Calculations on Ca-doped BaZrO₃ perovskite (6 Ca replacing Ba per 8 f.u.) (one quasi-random supercell, stress: none, space group: P42mc, pseudocubic axes: a ≤ b ≤ c) with DFT (LDA) (remark: not checked against measurements; the perovskite cell's tilts and polarity may come from its cation order; the cell is polar, so this may be a frozen ferroelectric's response; includes local shifts around the defects) yield an ionic polarization calculated from formal charges of 17.3 μC/cm².
Calculations on Si-terminated Mo₃Si(110) with one Mo atom replaced by Si at a depth of 1.5 Å (Si shifts off the site during geometry optimization) with rev-vdW-DF2 (remark: this method missed its lab check on pure metals) yield a reaction energy ΔE for host + Si(s) → Si-substituted host + Mo(s) of 0.42 eV and an energy of the impurity at this site relative to the same kind of site 4.1 Å deep (negative means more stable here) of -0.64 eV.
Calculations on a Cl atom (in Cl2HSi; bonded to Si; one of 2 alike) of reacted SiHCl3 (split into Cl2FHSi (with F from the slab, with no bond to the surface) and Cl (on Si)) on Si(100)-(2×1):F with F–Si–Si–F dimers (adsorbed at a surface density of 0.85 × 10¹⁴ per cm²) with r²SCAN ΔSCF on r²SCAN+rVV10 geometries (remark: not checked against measurements; other products may be lower) yield a Cl 2p3/2 core-electron binding energy shift (ΔCEBE) relative to Cl bound to Si in an isolated SiHCl₃ molecule of -0.72 eV, an initial-state contribution to the chlorine 2p3/2 chemical shift from chlorine bonded to silicon in SiHCl₃ vapour of 0.23 eV and a final-state effect on the Cl 2p3/2 core-electron binding energy shift from Cl bonded to Si in gaseous SiHCl₃ of -0.95 eV.
Calculations on an O atom (bonded to 3 In and 1 Zn; 2.54 Å from the defect) at an O vacancy holding two H (charge 0; as two H on metals; the missing O was bonded to 2 In and 2 Zn; nearest metals In at 1.9 Å, In at 2.2 Å, Zn at 2.3 Å, Zn at 2.3 Å and Ga at 3.4 Å) in low-density non-crystalline InGaZnO₄ (mass density 5.24 g/cm³) with DFT (r2SCAN) (remark: such values missed their lab check; a learned potential made the glass) yield an oxygen-17 quadrupolar coupling C_Q of 1.81 MHz and an EFG asymmetry parameter η of 0.56.
With DFT (r2SCAN), we obtain for the Ru-S pair (Ru on Cu's site and S on Cu's site) in Cu (space group Fm-3m) (108-site supercell) (remark: this method missed its lab check on indium's pairs in Cu and Ag) an E_bind for the most energetically favourable geometry found (positive if bound) of 0.193 eV.
With r²SCAN on r²SCAN+rVV10 geometries, we obtain for a surface O atom (bonded to Al, and to Ti of the adsorbate; accepting an H bond from O; 0.2 Å above the adsorbate-free surface's top heavy atom) beside the adsorbed product of the step O-H* + O-TiCl3* → (O)2TiCl2* + HCl (earlier: TiCl4 binds at O-H and loses Cl as HCl) on hydroxylated α-Al₂O₃(0001) surface with 15.3 bridging OH groups per nm² (adsorbed at a surface density of 0.73 × 10¹⁴ per cm²) (remark: the product may have lower forms) a ground-state q_Bader(O) of -1.26 e and a Bader atomic charge q(O) in the core-hole final state, hole charge counted of -0.79 e.
Calculations on an O atom (neighbours Zn at 2.05 Å (which has 4 O), In at 2.15 Å (6 O), In at 2.17 Å (6 O), In at 2.20 Å (3 O); 3.39 Å from the defect) at an O vacancy (charge 0; the missing O was bonded to 1 In and 2 Ga; nearest metals In at 1.5 Å, Ga at 1.7 Å, Ga at 2.8 Å, Zn at 3.2 Å and Zn at 3.3 Å) in amorphous In-Ga-Zn oxide (In:Ga:Zn = 2:1:1) with LAK on r²SCAN geometries (remark: such values missed their lab check; a learned potential made the glass) yield an oxygen-17 quadrupolar coupling C_Q of 2.58 MHz and an EFG asymmetry parameter η of 0.72.
With optB88-vdW on rev-vdW-DF2 geometries, we obtain for an ordered monolayer of the thiol C18H38S (R-SH → RS* + H*, R = octadecyl, H* on a surface anion) on clean monoclinic WO₃(001) (3.69 molecules/nm², 2 per cell) (remark: not checked against measurements; protons moved, so the layer isn't quite the equation's product) a per-molecule reaction energy ΔE_r (from the uncoated surface and gaseous reactant, ΔE_r < 0 favorable) of -3.10 eV.
Calculations on the tetragonal (P42/nmc) phase of Hf₀.₅Zr₀.₅O₂ doped with Al on 18.8% of cation sites, with 4.69% of the O sites vacant for charge compensation (stress-free, Hf₁₃Zr₁₃Al₆O₆₁ SQS supercell, one configuration) with DFT-PBEsol (remark: the same calculation in r2SCAN+rVV10 missed its lab check; the tetragonal cell is distorted, and is tetragonal only on average) yield an energy above the polar orthorhombic phase (Pca2_1) of -65.9 meV per formula unit.
With r²SCAN+rVV10, we obtain for a top Mg atom (originally bonded to 5 Cl) carrying 2 NH2 (the surface has 2 Cl fewer) on MgCl₂ surface with (101̄4) orientation (lateral cell area of 1.56 nm²) a q_Bader(Mg) of 1.73 e, a total Bader charge of the ligands of -1.65 e, an outward movement of the Mg atom of -0.07 Å, a shortest bond length between the Mg atom and the surface of 2.45 Å and a number of bonds still linking the Mg atom to the surface of 3.
With transition-state theory on r²SCAN+rVV10 (no better than guessing on published processes), we obtain for the initial uptake of tricarbonyl(trimethylenemethane)ruthenium after the inhibitor acetylacetone (enol) (100 Pa; a layer with a one-molecule gap in each cell wherever it stays) on bare (0001)-oriented Ru relative to (0001)-oriented β-Si₃N₄ with surface group densities of 6.0 nm⁻² for OH and 6.0 nm⁻² for NH (precursor partial pressure 10 Pa) (remark: this method missed its lab check on sticking probabilities; first steps on ideal surfaces, not a film's selectivity; the slab has a lower form; this approach missed its lab check on selectivity; uptake on Ru(0001) is rough; uptake on hydroxylated Si3N4 may be too low) a log10 of the uptake rate ratio, Ru(0001) versus hydroxyl-terminated Si₃N₄, 150 °C of 14.7 and a log10 of the uptake rate ratio, Ru(0001) versus hydroxyl-terminated Si₃N₄, 250 °C of 13.7.
Calculations on an O atom (neighbours Ga at 1.81 Å (which has 4 O), In at 2.12 Å (5 O), In at 2.16 Å (5 O); 3.39 Å from the defect) at an O vacancy (charge 0; the missing O was bonded to 4 In; nearest metals In at 1.9 Å, In at 2.1 Å, In at 2.3 Å, In at 3.0 Å and Ga at 3.2 Å) in amorphous In-Ga oxide (In:Ga = 3:1) with HSE06 on r²SCAN geometries (remark: such values missed their lab check; a learned potential made the glass; it may ionize in a larger cell) yield an oxygen-17 quadrupolar coupling C_Q of 5.57 MHz and an EFG asymmetry parameter η of 0.22.
Calculations on interstitial H in amorphous In-Ga-Zn oxide (In:Ga:Zn = 1:3:6) (mean over samples) with HSE06 (relaxed in HSE06) (remark: a learned potential made the glass; not checked against measurements; the RPA puts such levels lower in energy; some of its traps are shallow in r2SCAN, and may ionise in a larger cell) yield an E_c − E(+1/-1), lowest-energy site for each charge state of -0.31 eV.
With r²SCAN ΔSCF on HSE06 geometries, we obtain for an O atom (bonded to 4 La at 2.31 to 2.61 Å; 6.1 Å into the amorphous La2O3 from the interface) in a stack of a-La₂O₃ on a-SiO₂ (remark: atoms' shifts narrowly missed their lab check; one small model of the interface) an O 1s binding energy shift relative to the average inside the amorphous La₂O₃ of 0.22 eV.
Calculations on the gas-phase reaction SiMe3(NiPr2) → SiMe3 + NiPr2 with a collision-limit estimate on ωB97M(2)//PBE0-D3(BJ) (remark: not checked against measurements) yield a maximum possible log10 k∞ at 200 °C, k∞ in s⁻¹ of -22.7, a maximum possible log10 k∞ at 300 °C, k∞ in s⁻¹ of -15.3 and a maximum possible log10 k∞ at 400 °C, k∞ in s⁻¹ of -10.1.
With LAK on r²SCAN geometries, we obtain for tetragonal SnO₂ (P42/mnm) with 6.25% of the Sn atoms replaced by Si (1.7×10²¹ cm⁻³) (periodic neutral impurities, r2SCAN lattice of the undoped host, spin-orbit coupling neglected) (remark: not checked against measurements) an electron–dopant coupling strength (RMS matrix element × cell volume, Δk = 0.82 Å⁻¹, 1.90 eV from the CB edge) of 39 eV Å³.